Calculated properties

[LDA on r²SCAN+rVV10 geometries] short-circuited TiN(111)/Al₀.₆₇Sc₀.₃₃N(0001)/TiN(111) capacitor with a wurtzite film and Ti-terminated electrodes, 8 cation planes thick, ordered alloy with zigzag chains of the rarer cation, rock-salt TiN strained to fit the film, abrupt single-domain model, with Sc in place of all the outermost cations at its top interface (remark: not checked against measurements; the electrode is strained by up to 5.6%; carriers spilled into the film in r2SCAN+rVV10, so barriers and fields reflect a pinned band edge, not the interface): difference between the polarities in the two interfaces' mean electron barrier (polarized up minus down) = 0.25 eV